Computed values

We ran LAK with a full core hole on r2SCAN geometries on an O atom (of a hydroxyl; neighbours Zn at 2.07 Å (which has 5 O), Zn at 2.09 Å (5 O), In at 2.26 Å (7 O); H at 0.988 Å; 0.99 Å from the defect) at interstitial H (charge +1; as a hydroxyl; nearest metals Zn at 2.2 Å, Zn at 2.4 Å, Zn at 2.7 Å, In at 2.7 Å and In at 2.9 Å) in amorphous form of InGaZnO4 (1 eV broadening, energy scale calibrated to ZnO's measured peak) (remark: not checked against measurements; a learned potential made the glass) and found that its O K-edge absorption cross section at the 1st of 2 peaks is 0.99 Mb and its O K-edge absorption cross section at the 2nd of 2 peaks is 1.39 Mb.